DFT results

| Crystal | System | Theory | Remark | Result |
|---|---|---|---|---|
| SF6(ads) on dehydrated amorphous SiO2, 1.4 free OH per 100 Å², strained Si exposed | molecular adsorption, coverage 0.69 nm⁻² | rev-vdW-DF2//r2SCAN+rVV10 | the same calculation in r2SCAN+rVV10 missed its lab check; one small patch, and a learned potential made the glass; the surface is metastable, as it has a lower form | E_ads (negative for stable adsorption) -0.26 eV |
| SiMe3(NMe2) adsorbed on Si(110), with one H on each top Si atom | molecular adsorption, coverage 0.80 nm⁻² | RPBE-D3//r2SCAN+rVV10 | not checked against measurements | E_ads (negative for stable adsorption) -0.43 eV |
| BHBr2 adsorbate on Mo(111) | - | optB88-vdW//rev-vdW-DF2 | the same calculation in rev-vdW-DF2 missed its lab check | adsorption energy (negative values indicate binding) -2.90 eV; formation energy E_f with respect to gaseous HBr, BH3 and H2 -4.46 eV |
| atomic H adsorbed on hydroxylated monoclinic HfO2(001) (bridging OH: 7.6 nm⁻²) | surface coverage 0.95 /nm² | HSE06-D3//r2SCAN+rVV10 | not checked against measurements | E_ads (negative for stable adsorption) -0.49 eV; E(adsorbate/surface) − E(surface) − ½E(H2) 1.78 eV |
| SiCl3CH3 adsorbed on Si-terminated t-MoSi2(112) | - | optB88-vdW//rev-vdW-DF2 | the same calculation in rev-vdW-DF2 missed its lab check | adsorption energy (negative values indicate binding) -0.55 eV; formation energy referenced to gas-phase CH4, SiH4, HCl and H2 -3.00 eV |
| cyclo[C(CH2CH3)CH2CH2CHCHCH] adsorbed on Ru(0001) | - | rev-vdW-DF2 | this method missed its lab check | adsorption energy (negative values indicate binding) -2.53 eV; ΔEf [CH4(g)/H2(g) reference] 5.10 eV |
| AlMe3 adsorbed on AlN(10-10), with one F on each top Al and one H on each top N | molecular adsorption, coverage 1.08 nm⁻² | rev-vdW-DF2//r2SCAN+rVV10 | not checked against measurements; counts from the monomer, though the vapour can be largely dimers | E_ads (negative for stable adsorption) -0.75 eV |
| O2 adsorbed on β-Si3N4(0001) with 6.0 F and 6.0 NH per nm² | coverage 0.67 per nm², intact | RPBE-D3//r2SCAN+rVV10 | not checked against measurements | E_ads (negative for stable adsorption) -0.12 eV |
| cyclo[CH2CH2CH2CH2CH2] adsorbed on Ir(211) | - | r2SCAN+rVV10//rev-vdW-DF2 | the same calculation in rev-vdW-DF2 missed its lab check | adsorption energy (negative values indicate binding) -0.93 eV; ΔEf [CH4(g)/H2(g) reference] 2.99 eV |
| SiH3Cl adsorbed on the fluorinated α-Al2O3(0001) surface with a bridging F density of 15.3 nm⁻² | molecular adsorption, coverage 0.73 nm⁻² | ωB97M-V//r2SCAN+rVV10 | not checked against measurements | E_ads (negative for stable adsorption) -0.25 eV |
| Ge(100)-(2×1) surface bearing one SH and one H per Ge–Ge dimer (all SH on the same side of the row) plus adsorbed atomic chlorine | surface coverage 0.78 /nm² | r2SCAN+rVV10 | not checked against measurements; a self-trapped state could be lower; the gap nearly closes, so it's sensitive to the cell and method | E_ads (negative for stable adsorption) -1.89 eV; E(adsorbate/surface) − E(surface) − ½E(Cl2) -0.58 eV |
| Ti(NMe2)4 adsorbed on 4H-SiC(0001), with one H on each top Si atom | molecular adsorption, coverage 1.02 nm⁻² | rev-vdW-DF2//r2SCAN+rVV10 | not checked against measurements | E_ads (negative for stable adsorption) -0.53 eV |
| atomic H adsorbed on fluorinated rutile TiO2(110), with 5.2 terminal F and 5.2 bridging F per nm² | surface coverage 0.87 /nm² | HSE06-D3//r2SCAN+rVV10 | not checked against measurements; a self-trapped state could be lower; the gap nearly closes, so it's sensitive to the cell and method; depends on the slab's thickness; the surface is metastable, as it has a lower form | E_ads (negative for stable adsorption) -2.61 eV; E(adsorbate/surface) − E(surface) − ½E(H2) -0.35 eV |
| BuSH adsorbed on bare NiSi(010), in the setting Pnma, whose b is the shortest axis | molecular adsorption, coverage 0.89 nm⁻² | r2SCAN+rVV10 | not checked against measurements; the thin slab distorts; the surface is metastable, as it has a lower form; at best metastable, as a reacted form is lower in r2SCAN+rVV10 | E_ads (negative for stable adsorption) -1.36 eV |
| NiCp2 adsorbed on Ni-terminated δ-Ni2Si(100) (axes b < a < c) | - | RPBE//rev-vdW-DF2 | the same calculation in rev-vdW-DF2 missed its lab check | adsorption energy (negative values indicate binding) -0.43 eV; energy of formation from Ni(s), CH4(g) and H2(g) 13.52 eV |
| CH2CCH2 adsorbed on Al-terminated RuAl(100) | - | rev-vdW-DF2 | this method missed its lab check | adsorption energy (negative values indicate binding) -1.77 eV; ΔEf [CH4(g)/H2(g) reference] 2.94 eV |
| H2 adsorbed on O-precovered Rh(111) with 9.9 O atoms per nm² | slab area 1.01 × 10⁻¹⁴ cm² per cell | rev-vdW-DF2 | this method missed its lab check on clean surfaces; the search may have missed a lower arrangement of the layer | adsorption energy (negative values indicate binding) -0.07 eV |